Calculated properties

compound & system & theory & partial charge on Ba from IAO population analysis [e] & IAO charge on the H₂SiO₄ ligand [e] & average H2O ligand charge (IAO) [e] & charge of the most positive hydrogen atom in the intrinsic atomic orbital basis [e] \\
\hline
aqueous [Ba(H2SiO4)(H2O)8] & distorted capped square antiprismatic, singlet, ligand bound by 1 O, protonated at O ×2; ligand, in any protonation state: silicate & ωB97M-V/SMD//B3LYP-D4 with no outer waters & 1.83 & -1.60 & -0.03 & 0.423 \\